Calculated properties

Q: What does r2SCAN+rVV10 give for the band of the N-C stretch of CH2 bonded to C and N (mixed with the N-C stretch of CH3 bonded to N; one mode per cell) at the reacting site after the step (O)2Hf(NEtMe)2* + H2O → (O)2Hf(NEtMe)(OH)* + HNEtMe (earlier: Hf(NEtMe)4 binds at O-H and loses NEtMe as HNEtMe, then the grafted group loses NEtMe as HNEtMe to another O-H) on SiO2 (amorphous, surface OH: 4.1 nm⁻²) (in-plane cell area of 1.5 nm²) (remark: such values missed their lab check in r2SCAN+rVV10; one small patch, and a learned potential made the glass; the product may have lower forms)?
A: The harmonic frequency is 1159 1/cm.

Task: estimate the RPBE at r2SCAN's lattice result for Be on Ga's site in zinc-blende GaP in F-43m (charge -1, Td symmetry, local vibrational mode: the 2nd highest of 3, mostly of atoms other than the defect's Be, in a phonon gap) (remark: its lab check passed, but had no case like this).
Answer: harmonic frequency calculated in the 64-atom host supercell with one k-point 321 1/cm

Q: What does r2SCAN+rVV10 give for the band of the antisymmetric B-H stretch of BH2 bonded to Ge (one mode per cell) at the reacting site after the step BH3(g) → BH2* + H* (at two bonded surface atoms (bare Ge and bare Ge)) on H/Si(110) (H-capped everywhere but the reacting site) (in-plane cell area of 1.3 nm²) (remark: the product may have lower forms)?
A: The harmonic frequency is 2682 1/cm, the anharmonic wavenumber ν̃_anh (Morse approximation) is 2583 1/cm and the ν̃_harm with H replaced by ²H is 2007 1/cm.

Q: What does DFT-r2SCAN give for the vacancy-hydrogen pair (Vac_Cu–H_i) in cuprite (Cu2O) (charge 0, C3v symmetry, local vibrational mode: the 3rd highest of 5, mostly of atoms other than the defect's H, in a phonon gap) (remark: its lab check passed, but had no case like this; may depend on the cell's size and k-points)?
A: The harmonic vibrational frequency is 487 1/cm and the harmonic frequency with the defect's H replaced by D is 480 1/cm.

Q: What does DFT-PBEsol give for the band of the C-H stretch of CH3 bonded to C (the lower in wavenumber of 2 such; 2 modes per cell) at the reacting site after the step SiH3(NiPr2) → SiH3* + NiPr2* on pristine Mo(110) slab (in-plane cell area of 1.1 nm²) (remark: such values missed their lab check in r2SCAN+rVV10; the product may have lower forms)?
A: The intensity-weighted band center in the harmonic approximation is 2789 1/cm.

Task: estimate the r2SCAN+rVV10 result for the band of the symmetric N-H stretch of NH2 bonded to Si (one mode per cell) at the reacting site before the step N-H* + N-Hf(NH2)3* → (N)2Hf(NH2)2* + NH3 (earlier: HfCl4 binds at N-H and loses Cl as HCl, then NH3 replaces the grafted group's Cl with NH2, releasing HCl (three times)) on β-Si3N4(0001) functionalized with NH2 at 6.0/nm² and NH at 6.0/nm² (in-plane cell area of 1.5 nm²) (remark: such values missed their lab check in r2SCAN+rVV10).
Answer: harmonic frequency 3471 1/cm, anharmonic wavenumber ν̃_anh (Morse approximation) 3311 1/cm and ν̃_harm with H replaced by ²H 2511 1/cm

Q: What does rev-vdW-DF2 give for the band of the Mo-F stretch of F bonded to Mo (mixed with the Al-O stretch of OH bonded to two Al; one mode per cell) at the reacting site before the step O-H* + (O)2MoF4* → (O)3MoF3* + HF (earlier: MoF6 binds at O-H and loses F as HF, then the grafted group loses F as HF to another O-H) on hydroxylated (0001) surface of α-Al2O3 at a bridging OH coverage of 15.3 nm⁻² (in-plane cell area of 1.4 nm²) (remark: such values missed their lab check in r2SCAN+rVV10; less sure, as it couples to atoms that were held)?
A: The harmonic frequency is 563 1/cm.

Q: What does DFT-PBEsol give for the band of the Zn-O stretch of O bonded to two Ga and two Zn (mixed with the Zn-C stretch of CH2 bonded to C and Zn; one mode per cell) at the reacting site before the step O-H* + O-ZnEt* → (O)2Zn* + C2H6 (earlier: ZnEt2 binds at O-H and loses Et as C2H6) on InGaZnO4 (amorphous, surface OH: 6.9 nm⁻²) (in-plane cell area of 1.2 nm²) (remark: such values missed their lab check in r2SCAN+rVV10; one small patch, and a learned potential made the glass)?
A: The harmonic frequency is 561 1/cm.

Task: estimate the PBEsol at r2SCAN's lattice result for interstitial C next to interstitial O in 4H-SiC in P63mc (4H polytype, charge -2, C1 symmetry, local vibrational mode: the highest of 4 found about its light atoms).
Answer: harmonic vibrational frequency 1317 1/cm

Task: estimate the rev-vdW-DF2 result for the band of the W-F stretch of F bonded to W (one mode per cell) at the reacting site after the step WF4* → WF3* + F* (earlier: WF6 dissociates at its bond to F, then the fragment gives F to the face) on bare Ru(0001) (1.0 nm² cell) (remark: such values missed their lab check in r2SCAN+rVV10; the product may have lower forms).
Answer: harmonic frequency 622 1/cm